Computed values

alpha-Al2O3 (R-3c), Hf on Al's site next to interstitial H, charge -2, C1 symmetry, local vibrational mode: the 2nd highest of 3 | r2SCAN | harm. freq.: 1759 cm-1 | harmonic frequency with the defect's H replaced by D: 1261 cm-1
Si(001) surface covered with Si₂N₂O, Si dangling bond (backed by three Si, a centre of the Pb family) near the interface, 0.8 Å into the Si from interface 1, total charge 0, reaction: Si-H + H′2 → Si-H′ + HH′ | r2SCAN+rVV10 (remark: one path at one site in one model; the same calculation in HSE06 missed its lab check) | barrier for the forward reaction: 2.37 eV | reverse activation energy: 2.47 eV | energy of reaction (final minus initial state): -0.10 eV
the Σ51 (117)[1-10] symmetric tilt grain boundary in rock-salt TiC | r2SCAN (remark: not checked against measurements) | γGB: 2.018 J/m² | Vxs/A: 0.49 Å
surface reaction Ni(PF₃)₄(a) → Ni(PF₃)₃(a) + PF₃(a) over Ni-terminated Ni₂Si(100) (δ phase, axes b < a < c) | RPBE//rev-vdW-DF2 (remark: the barrier may be too low, as DFT didn't follow the whole path; no saddle, as the path falls straight to the products; a reactant or product has no intact minimum) | Ea,app along the proposed path (gas-phase reactant as reference): 1.11 eV
[La(C₂H₄O₇P₂)(H₂O)₅]- in aqueous media, distorted dodecahedral, singlet, ligand bound by 3 phosphoryl O, protonated at alcohol O; ligand, in any protonation state: 1-hydroxyethane-1,1-diphosphonate | ωB97M-V/SMD//B3LYP-D4 with no outer waters | IAO-derived charge on the lanthanum atom: 1.70 e | intrinsic atomic orbital charge on the 1-hydroxyethane-1,1-diphosphonate ligand: -3.15 e | average IAO charge per water ligand: 0.09 e | charge of the most positive hydrogen atom in the intrinsic atomic orbital basis: 0.427 e
monolayer WS₂ with an adsorbed Au_3 cluster, lowest-energy geometry found, no chemical reaction with the support | PBEsol (remark: the same calculation in r2SCAN+rVV10 missed its lab check) | energy released per atom when isolated adatoms aggregate into the cluster (positive if exothermic): 1.13 eV | energy to remove one atom from the cluster as an isolated adatom: 1.21 eV | excess energy per atom relative to the bulk metal: 1.70 eV | binding energy per atom relative to free atoms (positive = bound): 2.03 eV
polar orthorhombic (Pca21) Hf0.5Zr0.5O2 with Al on 6.25% of the cation sites and compensating vacancies on 1.56% of the O sites, (001) film at -3% biaxial strain, one quasi-random Hf15Zr15Al2O63 cell, lowest unconstrained path found for polarization reversal in 32 formula units | HSE06 on r2SCAN+rVV10 geometries (remark: not checked against measurements) | ferroelectric switching barrier: 34.6 meV per formula unit
amorphous In-Ga-Zn oxide (In:Ga:Zn = 2:3:1), Ga atom (bonded to 5 O; 2.85 Å from the defect) at an O vacancy holding one H (charge -1; as H on metal; the missing O was bonded to 1 In and 2 Ga; nearest metals Ga at 1.8 Å, Ga at 1.8 Å, In at 2.1 Å, Ga at 3.6 Å and Ga at 3.6 Å) | r2SCAN (remark: such values missed their lab check; a learned potential made the glass; it may ionize in a larger cell; metals trap two of the electrons, and in HSE06 such forms are almost never as stable as charge +1) | C_Q (e²qQ/h) of ⁷¹Ga: 8.7 MHz | EFG tensor asymmetry: 0.28
*SiH₄ + *Cl → *SiH₃ + *HCl over Si-terminated TiSi(210) (cell axes b < c < a) | rev-vdW-DF2 (remark: this method missed its lab check; only an estimate, as no saddle converged) | activation energy relative to the separately adsorbed reactants: 1.34 eV
dissociative ionization of gaseous BF₂Br into BF₂ + Br⁺ + 2 e⁻ by electron impact | ωB97M-V//ωB97X-D3(BJ) (remark: not checked against measurements) | 0 K thermochemical limit for the reaction: 16.12 eV
gas-phase dissociative electron attachment e⁻ + ZrCpBr → ZrBr + Cp⁻ | B2GP-PLYP-D3(BJ)//ωB97X-D3(BJ) (remark: not checked against measurements; a ground state's spin is unsure) | 0 K thermochemical limit for the reaction: 3.38 eV
hydrolytic cleavage of the Si–N bond of SiF₂-NH in the cyclic silicon nitride cluster SiF₂NH(SiH₂NH)₂ by aqueous acid (H₃O⁺), associative attack at 1 molar etchant, with 3 more water molecules included explicitly | ωB97M-V/SMD//B3LYP-D4 (remark: this method missed its lab check) | G_rel of the reactant complex (RC) at 25 °C, with the infinitely separated reactants set to zero: 41.5 kJ mol⁻¹ | G(TS1) − G(separated reactants) for Si–O formation at 25 °C: 57.6 kJ mol⁻¹ | Gibbs energy change from the separated reactants to the first intermediate (adduct) at 25 °C: 44.6 kJ mol⁻¹ | Gibbs free energy of the second intermediate (adduct) relative to the separated reactants at 25 °C: 47.5 kJ mol⁻¹ | free energy of the third transition state (2 hydrogen transfers) relative to the isolated reactants at 25 °C: 58.4 kJ mol⁻¹ | free energy of adduct intermediate IM3 with respect to the isolated reactants at 25 °C: 19.3 kJ mol⁻¹